Calculated properties

| Formula | Symmetry | System | Method | Remark | Result |
|---|---|---|---|---|---|
| monoclinic GaAlMg₂S₅ | C2/m, no. 12 | - | revTPSS | doubtful: it includes the strain energy of another functional's geometry | energy of mixing from Mg2Ga2S5 and Mg2Al2S5 in the P-3m1 structure 0.187 meV/atom |
| tetragonal SnIrSc | P4/nmm, no. 129 | titanium atom occupying a scandium lattice site, 1 in 8 | HSEsol | doubtful: the average over energy may be far from the value at the Fermi level itself, and can even change the other way | density of states within about 0.4 eV of the Fermi level 0.248 states/eV per atom |
| tetragonal ZnPdLa₄ | P4/mcc, no. 124 | - | PBEsol | - | density of states within about 0.4 eV of the Fermi level 1.339 states/eV per atom; shear modulus (Hill average) 10.15 GPa; Young's modulus (Hill average) 28.24 GPa; elastic constant C11 67.57 GPa; elastic constant C12 51.82 GPa; elastic constant C13 34.32 GPa |
| monoclinic In₆PSb₅ | C2/m, no. 12 | - | PBEsol | - | density of states within about 0.4 eV of the Fermi level 0.537 states/eV per atom |